formula	space group	method	remark	result
Sr$_{2}$Pt$_{2}$Ge	#15	DFT-r2SCAN	-	field gradient Vzz (Pt) 37.9 ×10²¹ V/m²; field gradient's asymmetry (Pt) 0.55
InSe(0001) [P$\bar{6}$m2] deposited on cubic PbS(111)	-	r²SCAN+rVV10 with HSE06 band edges	this method missed its lab check	conduction offset (film less substrate) -0.27 eV
Sr$_{3}$Al	#63	DFT-r2SCAN	-	field gradient Vzz (Al) 2.08 ×10²¹ V/m²; field gradient's asymmetry (Al) 0.72; quadrupole coupling size (Al) 7.37 MHz; highest NQR line (Al) 2.04 MHz
Ba$_{8}$Ni$_{6}$N$_{7}$	#15	DFT-r2SCAN	-	energy above hull 4 meV/atom